Task: estimate the rev-vdW-DF2 result for Pt6Al2B (space group Fm-3m) (on the lattice of Rh6Al2B).
Answer: theoretical band gap E_g 0.00 eV